According to rev-vdW-DF2, CH3CH2OH_ads on iridium (111) (remark: this method missed its lab check on binding energies) has a harmonic free energy of adsorption at 10 Pa and 200 °C of 0.45 eV, a harmonic free energy of adsorption at 10 Pa and 300 °C of 0.69 eV and a harmonic free energy of adsorption at 10 Pa and 400 °C of 0.93 eV.
According to r²SCAN+rVV10, a C atom (in C3H9Si; bonded to 3 H and Si; one of 3 alike) of the adsorbed product of the step O-H* + SiMe3(NMe2) → O-SiMe3* + HNMe2 on hydroxylated bixbyite In2O3(111), with 3.4 bridging OH per nm² (coverage 0.56 per nm²) (remark: the product may have lower forms) has a shortest C-H bond distance of 1.09 Å, a d_max(C–H) of 1.10 Å, a C-Si bond distance of 1.88 Å and a Δz above the uppermost heavy atom of the adsorbate-free surface of 1.4 Å.
According to transition-state theory on rev-vdW-DF2//r²SCAN+rVV10 (no better than guessing on published processes), the initial uptake of bis(ethylcyclopentadienyl)ruthenium after the inhibitor hexafluoroacetylacetone (enol) (100 Pa; a full layer wherever it stays) on adsorbate-free Ru(0001) against non-crystalline Si3N4 with 4.3 NH2 and 4.3 NH per square nanometre (P_prec = 10 Pa) (remark: this method missed its lab check on sticking probabilities; first steps on ideal surfaces, not a film's selectivity; one patch of a glass that a learned potential made; the slab has a lower form; this approach missed its lab check on selectivity; uptake on Ru(0001) is rough) has a log10 of the ratio of the uptake rate on Ru(0001) to that on Si3N4 at 150 °C of 32.1, a log10 of the ratio of the uptake rate on Ru(0001) to that on Si3N4 at 250 °C of 24.9 and a log10 of the ratio of the uptake rate on Ru(0001) to that on Si3N4 at 350 °C of 20.2.
According to r²SCAN+rVV10//rev-vdW-DF2, the reaction Co(tmeda)Cl2(g) + 3 SiH4(g) → CoSi2(s) + tmeda(g) + SiCl2(g) + 6 H2(g) (tmeda: tetramethylethylenediamine) (remark: this method missed its lab check, putting depositions too far uphill) has an electronic energy change of the reaction, ΔE of -0.06 eV, a ΔG_rxn (200 °C, each gas at 1 bar) of -2.53 eV, a ΔG_rxn (300 °C, each gas at 1 bar) of -2.98 eV and a ΔG_rxn (400 °C, each gas at 1 bar) of -3.44 eV.
At the r²SCAN ΔSCF level, a N–Zn defect pair (N_O–Zn_i) in wurtzite ZnO (charge +1, atom: O with 5 Zn at 2.01 to 2.32 Å, 2.3 Å from the defect) (remark: such values missed their lab check) shows a change in oxygen 1s binding energy from its perfect-crystal value of 0.57 eV, an initial-state component of the oxygen 1s XPS chemical shift, referenced to the defect-free host of 0.78 eV and a screening contribution to the O 1s binding-energy shift with respect to the pristine crystal of -0.21 eV.
According to DFT (r2SCAN), a Ga atom (bonded to 4 O; 2.93 Å from the defect) at an O vacancy holding one H (charge -1; as H on metal; the missing O was bonded to 2 In and 1 Ga; nearest metals Ga at 1.8 Å, In at 1.8 Å, In at 2.0 Å, Ga at 3.2 Å and Ga at 3.2 Å) in amorphous indium gallium zinc oxide with an atomic ratio of In:Ga:Zn = 1:3:2 (remark: not checked against measurements; a learned potential made the glass; it may ionize in a larger cell; metals trap two of the electrons, and in HSE06 such forms are almost never as stable as charge +1; without the cell's charged background, about 0.2 eV higher per unit of positive charge; with the core hole its sign may differ) has an initial-state Ga 1s core-level binding energy shift relative to the Ga average in the defect-free film of -0.50 eV and an initial-state Ga 1s core-level binding energy shift relative to the same atom in the defect-free structure of 0.02 eV.
According to harmonic transition-state theory on RPBE//rev-vdW-DF2, the bond-breaking step that turns adsorbed CH3CH2CH into adsorbed CH3CH2C plus hydrogen adatom on N/Ti-terminated TiN(100) has a decadic logarithm of the forward rate coefficient in s⁻¹ at 200 °C of 3.2, a decadic logarithm of the forward rate coefficient in s⁻¹ at 300 °C of 4.9, a decadic logarithm of the forward rate coefficient in s⁻¹ at 400 °C of 6.2 and a log₁₀(k_−1/s⁻¹), reverse step, per site with θ = 1 for each reacting adsorbate, T = 300 °C of 10.2.
At the HSE06 on r²SCAN geometries level, an H atom (neighbours Zn at 1.65 Å (which has 3 O), Ga at 1.74 Å (4 O); nearest O at 2.40 and 2.57 Å) at interstitial H (charge -1; as H on metal; nearest metals Zn at 1.7 Å, Ga at 1.7 Å, Zn at 2.3 Å, Zn at 2.7 Å and Ga at 3.1 Å) in amorphous indium gallium zinc oxide with an atomic ratio of In:Ga:Zn = 4:1:1 (remark: such values missed their lab check, which had only other elements; a learned potential made the glass; usually not the lowest form at this charge) shows a ²H quadrupole coupling constant C_Q of 0.057 MHz and a ηQ of 0.66.
According to hybrid DFT (HSE06), interstitial Cu (Cu_i) in zinc-blende InAs (space group F-43m) (Δμi = 0 for all elements, relative to the elemental phases) (remark: a lower state may be missing; not checked against measurements) has a defect formation energy at mid-gap of 0.58 eV, a thermodynamically stable charge state at EF = E_VBM + Eg/2 of 1 e and a formation energy (charge +1, Fermi level at VBM) of 0.37 eV.
According to CCSD(T)//ωB97X-D3(BJ), the reaction CH2SH(g) + e⁻ → H2CS⁺(g) + H(g) + 2e⁻ (parent molecule: sulfanylmethyl radical) (remark: not checked against measurements) has a thermodynamic threshold energy at 0 K of 11.14 eV.
At the TASK level, an O vacancy near the interface of amorphous SiO2 on single-layer MoS2 (layer: amorphous SiO2, distance from interface 1: 1.8 Å, bonded atoms: 2 Si) (remark: one site in one model; one charge is only metastable; includes a wider rearrangement of the stack; not converged with the cell's size; the same calculation in HSE06 missed its lab check) shows a thermodynamic charge transition level ε(+2/0) relative to the valence band maximum of monolayer MoS2 of -0.46 eV.
At the DFT-PBEsol level, polar orthorhombic (Pca21) Hf0.5Zr0.5O2 with Ce on 6.25% of the cation sites ((001) film at -1% biaxial strain, one quasi-random Hf15Zr15Ce2O64 cell, uniform polarization reversal through the tetragonal structure) (remark: not checked against measurements) shows an energy barrier to polarisation reversal, ΔEb of 47.4 meV per formula unit, an energy difference between the reversed and initial states at fixed dopant positions of 2.7 meV per formula unit and a half of the polarisation reversal 2P_s along the c-axis of 54.5 μC/cm².
At the ωB97M-V//ωB97X-D3(BJ) level, the gas-phase dissociation SiMe3(NiPr2)⁺ → SiMe2(NiPr2) + CH3⁺ (remark: not checked against measurements) shows a fragmentation energy at 0 K of 6.43 eV.
At the HSE06 on r²SCAN geometries level, a Ga atom (bonded to 5 O at 1.87 to 1.97 Å) in amorphous InGaZnO4 with a low mass density of 5.24 g cm⁻³ (pristine structure from quench run 1) (remark: such values missed their lab check; a learned potential made the glass) shows a C_Q (e²qQ/h) of ⁷¹Ga of 10.3 MHz.
At the scalar-relativistic Hartree-Fock level, an isolated pair of neutral Cl and Sb atoms (lowest electronic state found, relative to the separate atoms) (remark: not checked against measurements) shows a potential energy of interaction with the atoms 2 Å apart of -0.276 eV and a potential energy of interaction with the atoms 2.2 Å apart of -1.561 eV.
At the DFT-PBEsol level, adsorbed atomic S on the (111) surface of cubic Ni (space group Fm-3m) (S in a mid-terrace hcp site on unreconstructed vicinal (332), coordinated to 3 terrace Ni, close-packed B-type steps (triangular microfacet), terrace width 11.3 Å, one S per 7.3 Å of step) (remark: not checked against measurements) shows an energy relative to the most stable terrace site of 0.07 eV.